Computed values

HSE06 on r2SCAN geometries predicts that a Zn atom (neighbours O at 1.96, 1.97, 1.97 and 2.08 Å; H at 1.73 Å; nearest metal Zn at 2.79 Å; 1.73 Å from the defect) at interstitial H (charge 0; as H on metal; nearest metals Zn at 1.7 Å, Zn at 1.8 Å, In at 2.4 Å, Zn at 2.5 Å and In at 3.2 Å) in amorphous-phase InGaZnO<sub>4</sub> (remark: a learned potential made the glass; this form is never the stable one in HSE06) has a s-projected atomic spin population (PAW sphere) of -0.009 electrons, an atomic p spin population (PAW sphere) of 0.001 electrons and an on-site d spin population (PAW sphere) of 0.056 electrons. ωB97M-V//ωB97X-D3(BJ) predicts that the gas-phase dissociative electron attachment e⁻ + BMe2(NH3) → BMe2⁻ + NH3 (remark: not checked against measurements) has a thermochemical reaction threshold ΔE(0 K) of 0.73 eV. PBE0-D3(BJ) predicts that the gas-phase reaction TaF4(NHMe) → TaHF4 + HN=CH2 (remark: not checked against measurements) has a ΔH(298 K) of reaction of 241.3 kJ/mol and an entropy of reaction at 298 K and 1 bar of 160 J/(mol K). RPBE//r2SCAN+rVV10 gives the reaction Sc(CH3)* + F* + Al(CH3)3(g) → Sc(CH3)2* + AlF(CH3)2(g) at a top Sc atom (originally bonded to 6 F) on ScF3(100) at its sixfold site (1.62 nm² cell) (remark: not checked against measurements) an energy of reaction for ligand uptake of 1.29 eV. HSE06 on r2SCAN geometries predicts that Fe_Al at the (111) intrinsic stacking fault in aluminum arsenide (AlAs) (F-43m) (charge 0) (remark: not checked against measurements) has a segregation energy at the site closest to the fault plane (negative = bound) of -0.007 eV and an E<sub>seg</sub> at the most stable site near the fault, negative for binding of -0.014 eV. RPBE gives Al–vacancy pair on the Cu sublattice in Cu<sub>2</sub>Al<sub>3</sub> (P-3m1) (remark: the same calculation in r2SCAN missed its lab check on diffusion in compounds; a lower path may exist) an E<sub>m</sub> in the basal plane of 0.63 eV, a basal-plane diffusion activation energy Q, E<sub>f</sub> + E<sub>m</sub>, stoichiometric composition at 300 °C of 1.79 eV, a migration barrier along c of 1.34 eV and an activation energy for diffusion along c (formation + migration), stoichiometric crystal at 300 °C of 2.50 eV. HISS gives oxygen vacancy near the a-Al<sub>2</sub>O<sub>3</sub>/a-InGaZn<sub>4</sub>O<sub>7</sub> interface (2.1 Å into the amorphous Al2O3 from interface 2, total charge +1, reaction: H in the O vacancy → the vacancy + H on a nearby anion) (remark: one path at one site in one model; not checked against measurements) a reverse activation energy of 1.30 eV. DFT (r2SCAN) gives the 180° (010) wall between ferroelectric domains of Pca21 orthorhombic HfO<sub>2</sub> (with the tetragonal pattern reversed and the polar layers in register, which is locally Pbca, strained across the polar axis by 0% along a and +1.5% along b) (remark: not checked against measurements) a domain wall energy of -12.5 mJ/m², a barrier for the whole wall to move one step with oxygen crossing the cation plane of 259.9 mJ/m² and a polarisation change across the domain wall, with oxygen crossing the cation plane of 139.5 μC cm⁻². PBEsol ΔSCF on r2SCAN+rVV10 geometries gives an F atom (bonded to C of the surface) of reacted F2 (split into F (on Si) and CH3F (with CH3 from the slab, with no bond to the surface)) on amorphous SiO<sub>2</sub> with 4.1 Si-CH<sub>3</sub> groups/nm² (coverage 0.69 per nm²) (remark: its lab check passed, but had no case like this; one small patch, and a learned potential made the glass; other products may be lower) a binding energy E<sub>b</sub> of the fluorine 1s level with respect to the vacuum level of the surface without adsorbates (calibrated to one measured line) of 691.05 eV. PBEsol (partly with r2SCAN force constants) + T-matrix and Boltzmann transport gives the point defect Ir<sub>C</sub> in cubic diamond (carbon) (charge +1, no free-carrier scattering, 1e20 defects/cm³, 300 K, relaxation-time approximation) (remark: the same calculation in r2SCAN missed its lab check on dopants that give free carriers; from a small supercell, whose images affect the defect strongly) an upper cutoff frequency for 50% of the cumulative phonon thermal conductivity of 14 THz and a MFP below which phonons contribute 50% of the lattice thermal conductivity of 140 nm. optB88-vdW//rev-vdW-DF2 predicts that Ru(cyclo[C(CH(CH2)(CH3))CHCHC(CH3)CHCH])(chd) adsorbed on Ru(10-15) (chd: 1,3-cyclohexadiene) (remark: the same calculation in rev-vdW-DF2 missed its lab check) has a ΔE<sub>f</sub> (vs. Ru(s), CH<sub>4</sub>(g), H<sub>2</sub>(g)) of 11.09 eV. DD-r2SCAN gives Li on Zr's site in monoclinic ZrO2 (P21/c) (net spin 0 μB at charge -1 and 1 μB at charge -2) (remark: one charge is never the lowest (negative U); from an extrapolated curve; such values missed their lab check) a relaxation energy in charge state -1, from the equilibrium geometry of charge state -2 of 3.05 eV and a relaxation energy in charge state -2, from the equilibrium geometry of charge state -1 of 4.20 eV. HSE06 ΔSCF on r2SCAN+rVV10 geometries predicts that a C atom (in C3H9Si; bonded to 3 H and Si; one of 3 alike) of the adsorbed product of the step O-H* + SiMe3(NMe2) → O-SiMe3* + HNMe2 on hydroxylated β-Ga<sub>2</sub>O<sub>3</sub>(010) surface with 5.8 terminal and 5.8 bridging OH groups per nm² (coverage 0.73 per nm²) (remark: its lab check passed, but had no case like this; the product may have lower forms) has a binding energy E<sub>b</sub> of the carbon 1s level with respect to the vacuum level of the surface without adsorbates (calibrated to one measured line) of 288.91 eV. hybrid DFT (HSE06) predicts that a nearest-neighbor As<sub>Si</sub>–V<sub>C</sub> pair in 4H-silicon carbide (P6<sub>3</sub>mc) (on the hexagonal site of Si and the quasi-cubic site of C, net spin 1 μB at charge 0 and 0 μB at charge -1) (remark: such values missed their lab check) has a relaxation energy in charge state 0, from the equilibrium geometry of charge state -1 of 0.54 eV, a Huang-Rhys parameter for charge state 0, from the relaxed geometry of charge state -1 of 16, a 1D effective phonon energy ħΩ, charge 0, 0/-1 CCD of 28 meV, a relaxation energy in charge state -1, from the equilibrium geometry of charge state 0 of 0.52 eV, a Huang-Rhys parameter for charge state -1, from the relaxed geometry of charge state 0 of 13 and a 1D effective phonon energy ħΩ, charge -1, 0/-1 CCD of 37 meV. r2SCAN-D4//ωB97X-D3(BJ) predicts that the reaction BHI<sub>2</sub>(g) → BHI(g) + I(g) (remark: not checked against measurements) has a D_0 of 3.43 eV. r2SCAN on r2SCAN+rVV10 geometries gives the reaction Si-CH3 + H2O → Si-OH + CH4 of one molecule with one Si-CH3 bond in amorphous carbon-doped silicon oxide (SiCOH) with a methyl/Si molar ratio of two thirds (represented by Si<sub>27</sub>C<sub>18</sub>O<sub>45</sub>H<sub>54</sub>) (at one 1.83 Å bond picked for a low transition state, with the attacked Si bonded to 3 O and 1 C, and the leaving C to 3 H and 1 Si at angles of 111°, 111° and 111° to the bond) (remark: barely checked against measurements; the glass is a bond-switching model; probably about 0.2 eV too low, to judge by coupled cluster on molecules) a transition-state energy relative to the gas-phase molecule and pristine glass of 1.71 eV and a reaction barrier measured from the molecule's most stable state beside the bond of 1.93 eV.